DFT results

amorphous Ga-Zn oxide (Ga:Zn = 5:1), O atom (bonded to 2 Ga and 1 Zn; to 3 Ga and 1 Zn without the defect; 2.62 Å from the defect) at interstitial H (charge -1; as H on metal; nearest metals Ga at 1.6 Å, Ga at 2.5 Å, Ga at 2.8 Å, Ga at 3.0 Å and Ga at 3.3 Å) / r2SCAN (remark: not checked against measurements; a learned potential made the glass; usually not the lowest form at this charge; without the cell's charged background, about 0.2 eV higher per unit of positive charge; with the core hole its sign may differ) / initial-state O 1s core-level binding energy shift relative to the O average in the defect-free film: -0.47 eV / initial-state O 1s core-level shift (CLS) from the same atom's binding energy in the pristine structure: -0.57 eV
wurtzite AlN with 16.7% Ca and 16.7% Ti on the cation sublattice, (0001) growth plane, 0% biaxial strain, disorder represented by a single quasi-random Al$_{32}$Ca$_8$Ti$_8$N$_{48}$ supercell / r2SCAN (remark: the same calculation in r2SCAN+rVV10 missed its lab check) / squared thickness-mode coupling factor k_t²: 6.4 %
reaction Mo((CH3)3CN)N* → Mo((CH3)3CN)* + N* on Mo/N-terminated β-Mo2N(001) / rev-vdW-DF2 (remark: this method puts whole depositions too far uphill; the program warned about an electronic state) / reaction energy with each species adsorbed separately: 0.34 eV
Si dangling bond (backed by three Si) near the interface of HfO2/SiO2 on Si(001) (model 2), interface 4 (lower Si(001) face in contact with SiO$_2$), 0.6 Å into the Si / HSE06 (remark: one site in one model) / M$_{tot}$ (spin) for charge state 0: 1 μB / shortest interatomic distance from the Si atom to a bonded neighbor, Si, charge state 0: 2.337 angstrom / IAO charge of the Si atom, charge state 0: -0.03 e / Hirshfeld spin population of the most spin-polarized atom, Si, charge state 0: 0.58 μB
tetragonal AsNb (space group I4$_1$md, No. 109), free-standing wire, 0.81 nm across and running along [100],, longitudinal transport at 300 K, one 10-atom Nb$_5$As$_5$ unit per period / PBEsol on rescaled r²SCAN geometries (remark: not checked against measurements; very sensitive to the Fermi level) / Sharvin conductance: 2.24 G₀ / specific ballistic conductance G$_b$/A: 0.345 ×10¹⁵ S/m² / ballistic conductance per unit area relative to bulk: 6.35 / σ/σ$_{bulk}$ (same constant τ): 6.78
COS adsorbed on the amorphous SiO$_2$ surface carrying 4.1 OH per square nanometre, molecular adsorption, coverage 0.69 nm⁻² / r²SCAN+rVV10 (remark: one small patch, and a learned potential made the glass; the surface is metastable, as it has a lower form) / Q$_{Bader}$(adsorbate), net: 0.01 e / vacuum level shift ΔE$_{vac}$ due to adsorption: 0.09 eV
cubic Cu (space group Fm$\bar{3}$m, No. 225), (3 $\bar{1}$ 1) facet, vicinal to (100), no surface reconstruction / r²SCAN+rVV10 on rescaled PBEsol geometries (remark: not checked against measurements) / E$_{vac}$ − E$_F$: 4.49 eV
amorphous indium gallium zinc oxide with an atomic ratio of In:Ga:Zn = 1:3:2, O atom (neighbours Ga at 1.87 Å (which has 3 O), Ga at 2.00 Å (5 O), Ga at 2.01 Å (5 O), In at 2.42 Å (6 O); 2.38 Å from the defect) at an O vacancy holding one H (charge +1; as H on metal; the missing O was bonded to 3 Ga; nearest metals Ga at 1.7 Å, Ga at 2.0 Å, Ga at 2.2 Å, Ga at 3.5 Å and Ga at 3.5 Å) / r2SCAN (remark: not checked against measurements; a learned potential made the glass; without the cell's charged background, about 0.2 eV higher per unit of positive charge; with the core hole its sign may differ) / initial-state O 1s core-level binding energy shift relative to the O average in the defect-free film: 1.17 eV / initial-state O 1s core-level shift (CLS) from the same atom's binding energy in the pristine structure: 1.00 eV
gas-phase reaction WOF → WO + F / RPBE//PBE0-D3(BJ) (remark: spin-orbit coupling is treated only roughly; a ground state's spin is unsure) / reaction enthalpy at 298 K: 569.9 kJ mol⁻¹
Al$_2$O$_3$/Al$_{0.25}$Ga$_{0.75}$N(0001), O atom (bonded to 3 Al at 1.84 to 1.90 Å; 3.0 Å from the defect's centre; 5.3 Å into the amorphous Al2O3 from the interface at the Ga face (0001) of Al0.25Ga0.75N) at an O vacancy (charge 0; 4.8 Å into the amorphous Al2O3 from the interface at the Ga face (0001) of Al0.25Ga0.75N) in a stack / HSE06 (remark: one small model of the interface; the glass has partly ordered; atoms move off their sites) / ground-state intrinsic atomic orbital (IAO) charge on the oxygen atom: -0.87 e
charge-compensated Ca-doped tetragonal Hf$_{0.5}$Zr$_{0.5}$O$_2$ (P42/nmc) with Ca on 3.12% of cation sites and vacancies on 1.56% of O sites, epitaxially strained to the (111) plane of the polar phase at -3% biaxial strain, in its own lowest-energy orientation, single Zr$_{16}$Hf$_{15}$CaO$_{63}$ SQS / HSE06 on r²SCAN+rVV10 geometries (remark: not checked against measurements; the tetragonal cell is distorted, and is tetragonal only on average) / calculated energy band gap (counting any defect levels): 5.12 eV
hexagonal Ru (space group P6$_3$/mmc, No. 194), pair of C atoms occupying interstitial sites, 96-site cell, pair separation 2.45 Å, 3 common host neighbours, 6 Ru neighbours for each C / RPBE on rescaled r²SCAN geometries (remark: not checked against measurements; may not be converged with the cell's size) / binding energy (positive for attraction): -0.461 eV